DFT results

[r2SCAN+rVV10] hydroxylated monoclinic ZrO2(-111), with 4.5 bridging OH per nm², N atom (bonded to 2 C and Hf) of intact adsorbed HfCp(NMe2)3, coverage 0.75 per nm² (remark: partly dissociated, with a bond stretched by over 18%; at best metastable, as a reacted form is lower; a bond of the surface opens): bond length N-C = 1.45 Å, bond length N-Hf = 2.11 Å, height above the adsorbate-free surface's top heavy atom = 3.4 Å
[r2SCAN+rVV10] bare m-HfO2(-111) surface, N atom (in C4H12HfN2; bonded to 2 C and Hf, and to Hf of the surface) of the adsorbed product of the step Hf(NMe2)3* → Hf(NMe2)2* + NMe2* (earlier: Hf(NMe2)4 dissociates at its bond to NMe2), adsorbed at a surface density of 0.76 × 10¹⁴ per cm² (remark: the product may have lower forms): bond length N-C = 1.48 Å, bond length N-Hf = 2.13 Å, bond length N-Hf (to the surface) = 2.34 Å, height above the adsorbate-free surface's top heavy atom = 1.2 Å
[r2SCAN+rVV10] bare zinc-blende ZnS(110), N atom (bonded to 2 C, and to Zn of the surface) of intact adsorbed pyridine, adsorbed at a surface density of 0.82 × 10¹⁴ per cm²: bond length N-C = 1.34 Å, bond length N-Zn (to the surface) = 2.07 Å, height above the adsorbate-free surface's top heavy atom = 1.5 Å
[r2SCAN+rVV10] fully hydrogen-passivated diamond(111) surface, one H on every top C, N atom (in C6H18HfN3; bonded to 2 C and Hf; one of 3 alike) of the adsorbed product of the step C-H* + Hf(NMe2)4 → C-Hf(NMe2)3* + HNMe2, adsorbed at a surface density of 1.14 × 10¹⁴ per cm² (remark: the product may have lower forms): bond length N-C = 1.45 Å, bond length N-Hf = 2.03 Å, height above the adsorbate-free surface's top heavy atom = 3.4 Å
[r2SCAN+rVV10] bare (001) surface of C54-TiSi2, N atom (bonded to 2 C and Ti, and to Ti of the surface; one of 2 alike) of intact adsorbed Ti(NMe2)4, adsorbed at a surface density of 0.64 × 10¹⁴ per cm² (remark: the thin slab distorts; the surface is metastable, as it has a lower form; partly dissociated, with a bond stretched by over 18%): bond length N-C = 1.47 Å, bond length N-Ti = 2.33 Å, bond length N-Ti (to the surface) = 2.08 Å, height above the adsorbate-free surface's top heavy atom = 2.2 Å
[r2SCAN+rVV10] β-Si3N4(0001) termination carrying 6.0 NH2 + 6.0 NH per nm², N atom (in C12H29N3Ta; bonded to 2 C and Ta; one of 2 alike) of the adsorbed product of the step N-H* + Ta(NtBu)(NEt2)3 → N-Ta(NtBu)(NEt2)2* + HNEt2, adsorbed at a surface density of 0.67 × 10¹⁴ per cm² (remark: the product may have lower forms): bond length N-C = 1.46 Å, bond length N-Ta = 1.99 Å, height above the adsorbate-free surface's top heavy atom = 2.5 Å
[r2SCAN+rVV10] bare anatase TiO2(101), N atom (bonded to 2 C and Si, and to Ti of the surface) of intact adsorbed SiMe3(NMe2), coverage 0.86 per nm²: bond length N-C = 1.49 Å, bond length N-Si = 1.82 Å, bond length N-Ti (to the surface) = 2.39 Å, height above the adsorbate-free surface's top heavy atom = 1.7 Å
[r2SCAN+rVV10] H/Ru(0001) (1 ML, fcc hollow), N atom (in a molecule with no bond to the surface; bonded to 2 C and Hf; one of 3 alike) of intact adsorbed HfCp(NMe2)3, adsorbed at a surface density of 0.99 × 10¹⁴ per cm² (remark: at best metastable, as a reacted form is lower): bond length N-C = 1.45 Å, bond length N-Hf = 2.07 Å, height above the adsorbate-free surface's top heavy atom = 3.9 Å